DFT results

cubic perovskite NiAgF3 (space group Pm-3m) by r²SCAN+U (remark: has imaginary modes) → largest imaginary phonon frequency -130 cm⁻¹, max. phonon frequency 580 cm⁻¹, highest zone-center longitudinal optical phonon frequency 560 cm⁻¹
FeSr2TeO6 (space group P-1) by r²SCAN+U (remark: has imaginary modes) → largest imaginary phonon frequency -44 cm⁻¹, max. phonon frequency 742 cm⁻¹, highest zone-center longitudinal optical phonon frequency 734 cm⁻¹
Ge3As2Se6 (space group R-3m) by r²SCAN+rVV10 (remark: has imaginary modes) → largest imaginary phonon frequency -83 cm⁻¹, max. phonon frequency 231 cm⁻¹
ScRh6P4 (space group P-6) by r2SCAN (remark: has imaginary modes) → largest imaginary phonon frequency -10 cm⁻¹, max. phonon frequency 470 cm⁻¹
CaPS4 (space group P-1) by r²SCAN+rVV10 (remark: has imaginary modes) → largest imaginary phonon frequency -24 cm⁻¹, max. phonon frequency 651 cm⁻¹, highest zone-center longitudinal optical phonon frequency 651 cm⁻¹
Ta2Ba3S8 (space group R-3m) by r²SCAN+rVV10 (remark: has imaginary modes) → largest imaginary phonon frequency -46 cm⁻¹, max. phonon frequency 488 cm⁻¹, highest zone-center longitudinal optical phonon frequency 488 cm⁻¹
rubidium hexafluororuthenate(V) (space group R-3m) by r2SCAN (remark: has imaginary modes) → largest imaginary phonon frequency -40 cm⁻¹, max. phonon frequency 707 cm⁻¹, highest zone-center longitudinal optical phonon frequency 701 cm⁻¹
HfInF5 (space group P21/c) by r2SCAN (remark: has imaginary modes) → largest imaginary phonon frequency -13 cm⁻¹, max. phonon frequency 636 cm⁻¹
CaTa2N4 (space group Cmcm) by r2SCAN (remark: has imaginary modes) → largest imaginary phonon frequency -131 cm⁻¹, max. phonon frequency 892 cm⁻¹, highest zone-center longitudinal optical phonon frequency 892 cm⁻¹
WYO4 (space group Cmmm) by r²SCAN+U (remark: has imaginary modes) → largest imaginary phonon frequency -46 cm⁻¹, max. phonon frequency 857 cm⁻¹
NbCoBaO5 (space group C2/c) by r²SCAN+U (remark: has imaginary modes) → largest imaginary phonon frequency -157 cm⁻¹, max. phonon frequency 860 cm⁻¹
AgGdSrS3 (space group C2/m) by r2SCAN (remark: has imaginary modes) → largest imaginary phonon frequency -12 cm⁻¹, max. phonon frequency 303 cm⁻¹, highest zone-center longitudinal optical phonon frequency 300 cm⁻¹
NbCrBa2S6 (space group C2/m) by r2SCAN (remark: has imaginary modes) → largest imaginary phonon frequency -20 cm⁻¹, max. phonon frequency 424 cm⁻¹
SnAg3F7 (space group Cm) by r2SCAN (remark: has imaginary modes) → largest imaginary phonon frequency -21 cm⁻¹, max. phonon frequency 571 cm⁻¹, highest zone-center longitudinal optical phonon frequency 571 cm⁻¹
Sr3MnHf2O9 (space group P-3m1) by r²SCAN+U (remark: has imaginary modes) → largest imaginary phonon frequency -124 cm⁻¹, max. phonon frequency 870 cm⁻¹, highest zone-center longitudinal optical phonon frequency 870 cm⁻¹
RbTlH2Cl4 (space group I422) by r²SCAN+rVV10 (remark: has imaginary modes) → largest imaginary phonon frequency -17 cm⁻¹, max. phonon frequency 1203 cm⁻¹, highest zone-center longitudinal optical phonon frequency 1203 cm⁻¹
MnPb2TeO6 (space group Fm-3m) by r²SCAN+U (remark: has imaginary modes) → largest imaginary phonon frequency -144 cm⁻¹, max. phonon frequency 714 cm⁻¹
Cu2CaSiSe4 (space group I-42m) by r2SCAN (remark: has imaginary modes) → largest imaginary phonon frequency -43 cm⁻¹, max. phonon frequency 435 cm⁻¹, highest zone-center longitudinal optical phonon frequency 435 cm⁻¹
LaBa2F8 (space group Immm) by r2SCAN (remark: has imaginary modes) → largest imaginary phonon frequency -79 cm⁻¹
NbFeCaSrO6 (space group F-43m) by r²SCAN+U (remark: has imaginary modes) → largest imaginary phonon frequency -187 cm⁻¹, max. phonon frequency 868 cm⁻¹
InSnF5 (space group Immm) by r2SCAN (remark: has imaginary modes) → largest imaginary phonon frequency -149 cm⁻¹, max. phonon frequency 575 cm⁻¹, highest zone-center longitudinal optical phonon frequency 574 cm⁻¹
NbGa4O8 (space group C2/m) by r2SCAN (remark: has imaginary modes) → largest imaginary phonon frequency -309 cm⁻¹, max. phonon frequency 809 cm⁻¹, highest zone-center longitudinal optical phonon frequency 808 cm⁻¹
Ca4O5H2 (space group P-3m1) by r²SCAN+rVV10 (remark: has imaginary modes) → largest imaginary phonon frequency -184 cm⁻¹, max. phonon frequency 3813 cm⁻¹, highest zone-center longitudinal optical phonon frequency 3813 cm⁻¹
huntite-type yttrium ferroborate (space group R32) by r²SCAN+U (remark: has imaginary modes) → largest imaginary phonon frequency -43 cm⁻¹, max. phonon frequency 1412 cm⁻¹, highest zone-center longitudinal optical phonon frequency 1400 cm⁻¹